Computed values

Crystal & Symmetry & Method & Remark & Result \\
\hline
triclinic CdAl$_2$SeS$_3$ & P1 & r2SCAN shifted to the HSE06 gap & - & refractive index n (λ → ∞) 2.21; high-frequency relative permittivity 4.90; refractive index at 589 nm 2.30; long-wavelength birefringence 0.033; double refraction for 589 nm light 0.038; constringence 19 \\
Au5ZnGa & Cmcm & r²SCAN & - & number of electrons in occupied 4p states per Ga atom 2.5; centre of gravity of the occupied Ga 4p states with respect to the Fermi energy -4.04 eV \\
rhombohedral TaNb$_2$C$_2$ & R$\bar{3}$m & r²SCAN & - & plasma energy ħω_p 5.05 eV; √⟨v_F²⟩ 6.42 ×10⁵ m/s; λ × ρ$_0$ 12.8 ×10⁻¹⁶ Ω m²; lowest free-carrier plasma energy 4.52 eV; ω$_p$,max 5.98 eV; resistivity × MFP along the best axis 9.54 ×10⁻¹⁶ Ω m² \\
orthorhombic Ca$_3$InGa & Cmcm & r²SCAN & metallic, and in good metals electrons carry most of the heat & B/G ratio 1.62; longitudinal wave speed c$_L$ 4.02 km/s; transverse elastic wave velocity v$_t$ 2.34 km/s; average sound velocity 2.60 km/s; Debye temperature (Θ$_D$) 250 K; amorphous limit of the lattice thermal conductivity 0.51 W/m·K \\
YPdAuSn & F-43m & r²SCAN & - & R(450 nm) 39 %; R(550 nm) 56 %; R(633 nm) 75 %; R(650 nm) 77 % \\
Cs2PbTa2O7 & Imm2 & r2SCAN shifted to the HSE06 gap & - & direct-transition absorption onset at α = 1 × 10⁴ cm⁻¹ 4.84 eV; calculated optical absorption onset relative to E$_g$ 0.74 eV; direct-transition absorption onset at α = 10 × 10⁴ cm⁻¹ 5.60 eV; direct contribution to the absorption coefficient at 589 nm 0.00 per μm; ideal solar cell efficiency for a 0.5 μm thick absorber with direct absorption only 0.0 % \\
tetragonal Na$_4$NpSe$_5$ & I4/m & r2SCAN+rVV10 & - & enthalpy of formation -1.23 eV per atom \\
monoclinic Sr$_{11}$Cd$_6$Sb$_{12}$ & C2/m & r2SCAN+rVV10 & - & shear modulus 26.8 GPa; elastic modulus (E) 65.4 GPa; negative ratio of transverse to axial strain 0.22; crystallographic density D$_x$ 5.51 g/cm3; incompressibility K 38.9 GPa; universal anisotropy index A^U 0.10 \\
SrLa7Cu4Sn4O24 & Pm & r²SCAN & - & partial DOS of Sr 4d states at E$_F$ per eV and Sr atom 0.007; partial DOS of La 5d states at E$_F$ per eV and La atom 0.010; partial DOS of La 4f states at E$_F$ per eV and La atom 0.007; partial DOS of Cu 3d states at E$_F$ per eV and Cu atom 0.94; partial DOS of Sn 5s states at E$_F$ per eV and Sn atom 0.012; partial DOS of Sn 5p states at E$_F$ per eV and Sn atom 0.015 \\
triclinic EuCuP$_2$O$_7$ & P$\bar{1}$ & HSE & - & calculated electronic band gap 0.12 eV \\
tetragonal CaInP & P4/nmm & r2SCAN+rVV10 & - & B$_0$ 47 GPa \\
AgRh4Te8 & F-43m & r2SCAN+rVV10 & - & CIE L* 72; CIELAB a* 1; CIELAB b* (+ yellow, − blue) -2; chroma in the CIE L*a*b* colour space 2 \\